Simulation summary

half-Heusler RhHfAs, neutral Rh self-interstitial (Rh$_{i}$), supercell of 24 atoms / r2SCAN+rVV10 / calculated energy gap between occupied and unoccupied states 0.000 eV
PdSe$_2$ (Pa-3), Nb atom occupying a Pd lattice site (NbPd), site fraction 1/8 / WC / calculated energy gap between occupied and unoccupied states 0.000 eV
CaAgBi (Cmc21) / hybrid DFT (HSE06) / calculated energy gap between occupied and unoccupied states 0.121 eV
SiO2 (Ibam), Ir substituting for Si (site 1 of 2), 8.33% Ir / DFT (PBEsol) / calculated energy gap between occupied and unoccupied states 0.463 eV
VKS$_2$O$_8$ (R-3), neutral O vacancy defect (Va$_{O}$) (4-fold site), supercell of 36 atoms / PBEsol0 / calculated energy gap between occupied and unoccupied states 3.918 eV / cell spin magnetic moment 6 μB / maximum site-projected spin moment 1.642 μB
NpLi$_4$O$_5$ (I4/m), neutral O vacancy defect (VO) (next to 4 Li and 2 Np), supercell of 30 atoms / DFT (r2SCAN) / calculated energy gap between occupied and unoccupied states 0.053 eV
Ge7Si (Pm), neutral Si vacancy, 32-atom cell / HISS (remark: doubtful: the moment doesn't fit the electron count, so bands are partly filled on this k-mesh) / calculated energy gap between occupied and unoccupied states 0.000 eV / cell spin magnetic moment 0.750 μB / maximum site-projected spin moment 0.207 μB
chalcopyrite SnZnAs$_2$, Ir atom occupying a Sn lattice site (IrSn), 25% Ir doping / hybrid DFT (HSE06) / calculated energy gap between occupied and unoccupied states 0.000 eV
Bi$_2$NiF$_8$, neutral Bi vacancy defect (VBi) in a sheet, supercell of 33 atoms / BEEF-vdW / calculated energy gap between occupied and unoccupied states 0.096 eV
InGa4Al3Se8 (P3m1), Si substituting for Al (site 1 of 3), 1 in 12 / HISS / calculated energy gap between occupied and unoccupied states 0.000 eV
ordered Ge$_{0.6}$Si$_{0.4}$ (C2/c) / GFN1-xTB (tight binding) / calculated energy gap between occupied and unoccupied states 0.138 eV
Cd2Hg2Se3Te (P3m1), Sb substituting for Se (next to 1 Cd and 3 Hg), 1 in 12 / DFT (LDA) / calculated energy gap between occupied and unoccupied states 0.000 eV
B1 ZnO, vanadium atom occupying a Zn lattice site, 6.25% V doping / r2SCANh (remark: doubtful: the step to a band edge, which was taken from another method's bands, may not hold here) / calculated energy gap between occupied and unoccupied states 0.000 eV
SnGe$_5$ (P3m1) / DFT (LDA) / calculated energy gap between occupied and unoccupied states 0.000 eV
In$_3$N$_2$P (Cc), As atom occupying a P lattice site (AsP), site fraction 1/6 / r2SCAN+D3(BJ)-ATM / calculated energy gap between occupied and unoccupied states 0.000 eV
MgZn3O4 (Pmc21), N substituting for O (site 3 of 4), 1 in 16 / hybrid DFT (HSE06) / calculated energy gap between occupied and unoccupied states 1.521 eV / cell spin magnetic moment 1 μB / maximum site-projected spin moment 0.529 μB
ScYN$_2$ (C2/m) / DFT (LDA) / calculated energy gap between occupied and unoccupied states 0.000 eV
Sc$_3$YC$_2$S$_2$ (P3m1), As atom occupying a S lattice site (AsS) (next to 3 Sc and 3 Y), 25% As doping / hybrid DFT (HSE06) / calculated energy gap between occupied and unoccupied states 0.000 eV
ordered Cd$_{0.5}$Hg$_{0.5}$Se$_{0.5}$Te$_{0.5}$ (P-4m2) / optB88-vdW / calculated energy gap between occupied and unoccupied states 0.000 eV
Ga2TeSe (P-6m2), Sb substituting for Te, 1 in 8 / HSEsol / calculated energy gap between occupied and unoccupied states 0.000 eV
AgAuF$_6$ (R-3), Hg atom occupying an Au lattice site (HgAu), site fraction 1/4 / hybrid DFT (HSE06) (remark: doubtful: the moment doesn't fit the electron count, so bands are partly filled on this k-mesh) / calculated energy gap between occupied and unoccupied states 0.000 eV / cell spin magnetic moment 1.501 μB / maximum site-projected spin moment 0.461 μB
CuAu-type InCuS$_2$, Pd atom occupying an In lattice site (PdIn), site fraction 1/8 / DFT (PBEsol) (remark: doubtful: the moment doesn't fit the electron count, so bands are partly filled on this k-mesh) / calculated energy gap between occupied and unoccupied states 0.000 eV
ordered In$_{0.25}$Ga$_{0.75}$As$_{0.5}$Sb$_{0.5}$ (Cm), Sn atom occupying an As lattice site (SnAs) (next to 3 Ga and 1 In), 25% Sn doping / hybrid DFT (HSE06) / calculated energy gap between occupied and unoccupied states 0.000 eV
CaSnO3 (R-3), Au substituting for Sn, 12.5% Au / DFT (r2SCAN) / calculated energy gap between occupied and unoccupied states 1.027 eV